Computed values

According to DFT (r2SCAN), hexagonal YPt<sub>2</sub>Ga<sub>3</sub> (P6/mmm, no. 191) has a volume per atom of 17.4 Å³ per atom.
According to DFT (r2SCAN), orthorhombic SrBi<sub>2</sub>F<sub>11</sub> (Ibam, no. 72) has a free-carrier plasma frequency of 1.42 eV, a root mean square (RMS) electron velocity on the Fermi surface of 2.32 ×10⁵ m/s, a ρλ of 63.2 ×10⁻¹⁶ Ω m², a smallest principal plasma frequency of 0.27 eV, a max. plasma freq. of 1.82 eV and a ρλ product along the best axis of 40.0 ×10⁻¹⁶ Ω m².
At the DFT (r2SCAN) level, rhombohedral Na<sub>2</sub>TlIn<sub>6</sub> (R-3m, no. 166) shows an EFG V<sub>zz</sub> (In) of 10.4 ×10²¹ V/m², an In quadrupolar asymmetry parameter η<sub>Q</sub> of 0.17, a magnitude of C<sub>Q</sub>(In) of 193 MHz and a highest nuclear quadrupole resonance frequency of indium of 32.2 MHz.
According to r2SCAN+SOC, monoclinic RbAl(SO<sub>4</sub>)<sub>2</sub> (C2/m, no. 12) has an energy separation of the spin-split valence bands of 0.00 meV, a valence-band spin-splitting constant of 0.00 eV Å, a SOC-induced conduction-band spin splitting of 0.00 meV and a conduction-band spin-splitting constant α of 0.00 eV Å.